* MgCd3S3Se (space group P3m1), (11-20) surface, 6.2 Å film: hybrid DFT (HSE06) theoretical smallest direct gap 3.033 eV
* hafnon (hafnium silicate): vdW-DF-C09 theoretical smallest direct gap 5.643 eV